Calculated properties

1. BeRb$_2$SiO$_4$ (P6$_3$mc): r2SCAN meta-GGA shear modulus G 65 GPa, Young's modulus of elasticity 161 GPa
2. IrGa$_7$In$_6$Cu$_{14}$O$_{28}$ (P$\bar{3}$): r2SCANh cell volume per atom 12.1 A^3/atom
3. AlCo$_6$Fe$_5$ (Immm): r2SCAN meta-GGA max. atomic moment 3.10 μB, saturation magnetisation μ_0M_s 2.10 T, unsigned degree of spin polarisation at E$_F$ 47 %, min(E$_{non}$-FM) − E$_{FM}$ 194 meV per magnetic atom
4. (111)-oriented Cu$_{12}$Si surface (Im$\bar{3}$): r2SCAN meta-GGA surface energy γ 1.62 J/m^2
5. BaSc2TeSe3 (Cmcm): r2SCAN meta-GGA calculated min. direct gap 1.42 eV
6. Rb3Au (Cmcm): r2SCAN+rVV10 total magnetic moment per atom 0.00 μB per atom
7. SnCaNaON (P6$_3$mc): r2SCAN+rVV10 formation energy per atom -1.39 eV per atom
8. In$_2$ScTl$_3$Se$_6$ (C2/m): HSE06 hybrid DFT calculated min. direct gap 0.83 eV, bandgap calculated with spin–orbit coupling (SOC) 0.21 eV